Calculated properties

Formula  Symmetry  Case  Theory  Remark  Result
Nb2MoVO8  Pm  +2% uniaxial strain along [100]  DFT-PBEsol  -  DOS near EF (about ±0.4 eV) 0.511 states/eV per atom; spin polarisation of the electronic states near the Fermi level 17.90 %; maximum spin magnetic moment on a single atom 1.363 μ_B; energy difference ΔE with respect to the unstrained lattice 1.993 meV atom⁻¹; σ_uniaxial (tensile > 0) 3.089 GPa
monoclinic Hf4Zr2C3N3  Cm, #8  +2.4% biaxial strain in the (010) plane, other dimensions held  RPBE  -  DOS near EF (about ±0.4 eV) 0.237 states/eV per atom
GaB5N4As2  P3m1  -  rev-vdW-DF2  doubtful  DOS near EF (about ±0.4 eV) 0.106 states/eV per atom
orthorhombic CaSi6  Cmcm, #63  on the lattice of BaSi6  DFT (LDA)  -  DOS near EF (about ±0.4 eV) 0.316 states/eV per atom
tetragonal Ca2Ni6P5  I4/mmm, #139  -3% uniaxial strain along [001]  DFT-PBEsol  -  DOS near EF (about ±0.4 eV) 0.523 states/eV per atom; energy difference ΔE with respect to the unstrained lattice 7.869 meV atom⁻¹; σ_uniaxial (tensile > 0) -6.390 GPa
cubic zirconium(III) nitride  -  -  MS2  -  DOS near EF (about ±0.4 eV) 0.315 states/eV per atom
tetragonal AgS4Cl  I41/a, #88  on the lattice of AgS4Br  DFT-PBEsol  -  DOS near EF (about ±0.4 eV) 0.720 states/eV per atom
rutile molybdenum(IV) oxide  P42/mnm, #136  -  DFT-PBE  -  DOS near EF (about ±0.4 eV) 0.371 states/eV per atom
CoAgTe4  P21/c  -  DFT-PBE  -  DOS near EF (about ±0.4 eV) 0.516 states/eV per atom
TiRuPd2Si8  P2/m  at 4 GPa  DFT-r2SCAN  -  DOS near EF (about ±0.4 eV) 0.354 states/eV per atom
FeCoNi2Si8  P4mm  -  optB88-vdW  -  DOS near EF (about ±0.4 eV) 0.338 states/eV per atom
trigonal Mo3Si5C8  P3m1, #156  +2% biaxial strain in the (10-10) plane  DFT-r2SCAN  -  DOS near EF (about ±0.4 eV) 0.379 states/eV per atom; energy difference ΔE with respect to the unstrained lattice 11.96 meV atom⁻¹; avg. in-plane stress (+ = tension) 8.589 GPa
trigonal RuZrMo4N6  P3m1, #156  +2% uniaxial strain along [1-100], other dimensions held  DFT-PBE  -  DOS near EF (about ±0.4 eV) 0.559 states/eV per atom; energy difference ΔE with respect to the unstrained lattice 5.240 meV atom⁻¹; σ_uniaxial (tensile > 0) 8.307 GPa
tetragonal HgBa2Ca2Pd3O8  P4/mmm, #123  -  DFT-PBEsol  -  DOS near EF (about ±0.4 eV) 0.242 states/eV per atom
Fe3SSe2  P63/mmc  -  DFT-PBEsol  doubtful  DOS near EF (about ±0.4 eV) 0.943 states/eV per atom; spin polarisation of the electronic states near the Fermi level -3.81 %; maximum spin magnetic moment on a single atom 1.285 μ_B
monoclinic Ge3Sb2Se3Te3  C2/m, #12  +2.4% biaxial strain in the (001) plane  DFT (LDA)  -  DOS near EF (about ±0.4 eV) 0.314 states/eV per atom; energy difference ΔE with respect to the unstrained lattice 9.999 meV atom⁻¹; avg. in-plane stress (+ = tension) 2.429 GPa
RuCoNi2Si8  R-3m  +3.6% biaxial strain in the (11-20) plane, other dimensions held  DFT-PBE  -  DOS near EF (about ±0.4 eV) 0.324 states/eV per atom; energy difference ΔE with respect to the unstrained lattice 34.73 meV atom⁻¹; avg. in-plane stress (+ = tension) 10.48 GPa
trigonal CrTiHfN3  P3m1, #156  -2.4% uniaxial strain along [0001]  DFT-PBEsol  -  DOS near EF (about ±0.4 eV) 0.332 states/eV per atom; maximum spin magnetic moment on a single atom 1.919 μ_B; energy difference ΔE with respect to the unstrained lattice 6.017 meV atom⁻¹; σ_uniaxial (tensile > 0) -7.538 GPa
orthorhombic ordered Sn0.3125Ge0.6875  Pmm2, #25  +1.5% biaxial strain in the (010) plane, other dimensions held  DFT (LDA)  -  DOS near EF (about ±0.4 eV) 0.075 states/eV per atom
Mo4GaSe8  F-43m  -  DFT-PBE  doubtful  DOS near EF (about ±0.4 eV) 0.375 states/eV per atom; spin polarisation of the electronic states near the Fermi level -24.79 %
orthorhombic Co4NiSi10  Immm, #71  +1.6% biaxial strain in the (001) plane, other dimensions held  DFT (LDA)  -  DOS near EF (about ±0.4 eV) 0.316 states/eV per atom
orthorhombic HfMoC  Pnma, #62  -  DFT-PBE  -  DOS near EF (about ±0.4 eV) 0.541 states/eV per atom
orthorhombic elemental antimony  Cmce, #64  -  PBE+D3(BJ)  -  DOS near EF (about ±0.4 eV) 0.258 states/eV per atom; ω_max(Γ) of the simulation cell 154.6 cm-1
tetragonal MnFeNi6  P4/mmm, #123  at 10 GPa  WC  -  DOS near EF (about ±0.4 eV) 0.899 states/eV per atom; spin polarisation of the electronic states near the Fermi level -13.13 %; maximum spin magnetic moment on a single atom 2.968 μ_B